Simulation summary

## HgGa₄Sb₄Te [R3m], mercury monovacancy, at the allowed chemical potentials that minimize its formation energy
r²SCAN+rVV10 with HSE06 band edges results
formation energy with Fermi level in mid gap: 0.60 eV

## Zn2TiO4 [Imma], (001) surface, ending in Zn over 2 O and, on the other side, ending in Ti2O4 over Zn
r²SCAN results
mean surface energy: 1.10 J/m²
mean tensile surface stress averaged over directions: 0.6 N/m

## β-SiC, carbon monovacancy neighboring a boron-on-carbon substitution
HSE results
transition level above valence band (+1/0): 2.03 eV
transition level below conduction band (+1/0): 0.20 eV
transition level above valence band (0/-1): 2.05 eV
transition level below conduction band (0/-1): 0.17 eV

## monazite-type LaVO₄, self-trapped electron polaron
r²SCAN results
trapping energy: 0.87 eV
level below conduction band: 1.86 eV
distortion energy: 0.99 eV
hopping barrier: 0.35 eV

## orthorhombic BaF₂, interstitial fluorine
r²SCAN with HSE06 band edges results
transition level above valence band (+1/0): 0.99 eV
transition level below conduction band (+1/0): 8.12 eV
transition level above valence band (0/-1): 2.25 eV
transition level below conduction band (0/-1): 6.87 eV

## Ba3Sb4 [Fdd2], (130) surface, ending in half a plane of Sb over half a plane of Sb, 2.5 Ba (out of 3 Ba) and Sb, from the bulk band edges
HSE results
electron affinity: 2.70 eV

## CuAlTe2 [I-42d], interstitial Te
r²SCAN+rVV10 with HSE06 band edges results
emission width at 300 K (hole capture at charge -1): 0.40 eV

## Cd3ZnTe4 [I-42m], (001) surface, ending in half a plane of Cd over 2 Te, from the bulk band edges
r²SCAN+rVV10 results
electron affinity: 3.95 eV

## ordered ZnTe₀.₅Se₀.₅ [P3m1], tellurium monovacancy
DD-RSH-CAM results
remark: further charges may be stable
transition level above valence band (+2/0): 0.62 eV
transition level below conduction band (+2/0): 1.35 eV

## SrBiTaO₆ [P-31c], (10-10)-oriented surface, terminated by Bi (out of BiTa), with a half-occupied layer of O, a half-occupied layer of O, Ta (out of BiTa) and Sr₂O₄ beneath, from the bulk band edges
r²SCAN results
ionization energy: 6.39 eV

## CaAl₃GaO₇ [C2/c], randomly mixed alloy
r²SCAN results
volume: 12.7 Å³/atom

## PbSeS (S content 37.8%) [Fm-3m], randomly mixed alloy
r²SCAN+rVV10 results
volume: 27.9 Å³/atom